DFT results

Pb$_{3}$CdTe$_{4}$ (space group #166), neutral point defect Pb$_\text{Te}$ (next to 6 Pb), supercell of 32 atoms; PBEsol; mean outward shift of the defect site's first shell of neighbours: -0.043 Å; largest shift of a host atom: 0.051 Å
Ge3Si3N8 (space group Imm2), neutral N vacancy (site 4 of 4), 28-atom cell; PBE; mean outward shift of the defect site's first shell of neighbours: 0.030 Å; largest shift of a host atom: 0.126 Å
LiPtIn$_{2}$ (space group #225), neutral point defect Li$_\text{In}$, supercell of 32 atoms; PBE; mean outward shift of the defect site's first shell of neighbours: -0.029 Å; largest shift of a host atom: 0.086 Å
Ti$_{2}$GaAl (space group #65), neutral point defect V$_\text{Ga}$, supercell of 32 atoms; PBE; mean outward shift of the defect site's first shell of neighbours: -0.007 Å; largest shift of a host atom: 0.049 Å
LaPt$_{4}$In (space group #119), neutral point defect V$_\text{In}$, 24-atom supercell at +1% (001) epitaxial strain; PBEsol; mean outward shift of the defect site's first shell of neighbours: -0.020 Å; largest shift of a host atom: 0.242 Å
GeSi$_{2}$O$_{6}$ (space group #5), neutral point defect V$_\text{O}$ (site 2 of 3), supercell of 36 atoms; PBE; mean outward shift of the defect site's first shell of neighbours: -0.274 Å; largest shift of a host atom: 0.589 Å
Si2CGe (space group R3m), neutral C-on-Ge antisite, 28-atom cell; r2SCAN; mean outward shift of the defect site's first shell of neighbours: -0.304 Å; largest shift of a host atom: 0.304 Å
TaSi$_{3}$C$_{3}$Sn (space group #25), neutral point defect V$_\text{Sn}$, supercell of 32 atoms; PBE; mean outward shift of the defect site's first shell of neighbours: -0.011 Å; largest shift of a host atom: 0.163 Å
Pt$_{3}$SSe$_{5}$ (space group #156), neutral point defect Se$_\text{S}$, supercell of 36 atoms; PBE+D3(BJ); mean outward shift of the defect site's first shell of neighbours: 0.040 Å; largest shift of a host atom: 0.091 Å
WMo (space group #12), neutral point defect W$_\text{Mo}$ (next to 4 Mo and 4 W), supercell of 24 atoms; r2SCAN; mean outward shift of the defect site's first shell of neighbours: 0.001 Å; largest shift of a host atom: 0.002 Å
WMoSe4 (space group P-6m2), neutral Mo vacancy, 24-atom cell; rev-vdW-DF2; mean outward shift of the defect site's first shell of neighbours: -0.056 Å; largest shift of a host atom: 0.056 Å
MgCd$_{2}$Zn$_{5}$O$_{8}$ (space group #156), neutral point defect Mg$_\text{Zn}$ (site 5 of 5), supercell of 48 atoms; PBEsol; mean outward shift of the defect site's first shell of neighbours: 0.000 Å; largest shift of a host atom: 0.015 Å
Ge$_{2}$Si$_{3}$ (space group #12), neutral point defect V$_\text{Ge}$ (next to 3 Ge and 1 Si), supercell of 30 atoms; PBEsol; mean outward shift of the defect site's first shell of neighbours: -0.366 Å; largest shift of a host atom: 0.434 Å
α-quartz SiO$_{2}$, neutral point defect V$_\text{O}$, supercell of 27 atoms; PBEsol; mean outward shift of the defect site's first shell of neighbours: -0.318 Å; largest shift of a host atom: 0.667 Å
Ba$_{2}$CuO$_{2}$Te (space group #123), neutral point defect V$_\text{Ba}$, supercell of 24 atoms; PBE; mean outward shift of the defect site's first shell of neighbours: 0.151 Å; largest shift of a host atom: 0.309 Å
TiNbH$_{4}$ (space group #166), neutral point defect Nb$_\text{Ti}$, supercell of 24 atoms; PBEsol; mean outward shift of the defect site's first shell of neighbours: 0.033 Å; largest shift of a host atom: 0.039 Å
Ti$_{3}$CoNi$_{4}$Si$_{4}$ (space group #6), neutral point defect V$_\text{Ni}$ (site 3 of 4), supercell of 24 atoms; PBEsol; mean outward shift of the defect site's first shell of neighbours: -0.140 Å; largest shift of a host atom: 0.184 Å
ReMo2TiS8 (space group No. 25), neutral S vacancy (next to 1 Mo and 2 Ti), 24-atom host supercell; PBE+D3(BJ); mean outward shift of the defect site's first shell of neighbours: 0.135 Å; largest shift of a host atom: 0.328 Å
YAlSi (space group Cmcm), neutral Y-on-Al antisite, 36-atom cell; PBE; mean outward shift of the defect site's first shell of neighbours: 0.074 Å; largest shift of a host atom: 0.092 Å
Cd5ZnSSe5 (space group Pm), neutral Se vacancy (site 4 of 5), 24-atom cell; PBE; mean outward shift of the defect site's first shell of neighbours: -0.140 Å; largest shift of a host atom: 0.718 Å
Mg$_{2}$SnSiN$_{4}$ (space group #82), neutral point defect V$_\text{Si}$, supercell of 40 atoms; PBEsol; mean outward shift of the defect site's first shell of neighbours: 0.403 Å; largest shift of a host atom: 0.407 Å
InGaAs$_{2}$ (space group #156), neutral point defect V$_\text{As}$ (site 3 of 6), supercell of 48 atoms; r2SCAN; mean outward shift of the defect site's first shell of neighbours: -0.166 Å; largest shift of a host atom: 0.882 Å
Sn2SSe (space group R-3m), neutral Sn vacancy, 28-atom cell; PBEsol; mean outward shift of the defect site's first shell of neighbours: 0.099 Å; largest shift of a host atom: 0.175 Å
ScVSi2S2 (space group P4mm), neutral V vacancy, 24-atom cell; PBE; mean outward shift of the defect site's first shell of neighbours: 0.025 Å; largest shift of a host atom: 0.120 Å